hybrid DFT (HSE06) gives Zr₂SrCaO₆ in #121 (P = 4 GPa) a computed band gap of 5.4 eV.
revTPSS gives scheelite-type VYO₄ in #88 a computed band gap of 3.0 eV. Experiment gives VYO4 (I41/amd) a band gap of 3.7 eV (host lattice of activated phosphor).
hybrid DFT (HSE06) predicts that Ta₅V₃ in #123 (biaxially strained by +2% in the (001) plane) has a computed band gap of 0.0 eV.
hybrid DFT (HSE06) predicts that Ni₃In₂As in #166 has a computed band gap of 0.0 eV.
DFT (r2SCAN) predicts that Al₅InP₂As₄ in #156 has a computed band gap of 1.0 eV.
r2SCAN-L gives Mg₂SnCa₂Se₅ in #107 a computed band gap of 0.6 eV.
hybrid DFT (HSE06) predicts that Zn₂CdMg₃Se₆ in #8 (lattice parameters set to Mg₃CdZn₂S₆ values) has a computed band gap of 3.3 eV.
DFT (PBEsol) predicts that PdCo₂TiSi₄ in #6 has a computed band gap of 0.0 eV.
hybrid DFT (HSE06) predicts that NiGeF₄ in #15 (P = 3 GPa) has a computed band gap of 4.6 eV.
HSEsol gives Nb₂HfP in #63 a computed band gap of 0.0 eV.
hybrid DFT (HSE06) gives Ag₂TaHf₅ in #115 a computed band gap of 0.0 eV.
DFT-LDA predicts that Al₃ZnCo₄ in #123 (lattice parameters set to Co₄ZnGa₃ values) has a computed band gap of 0.0 eV.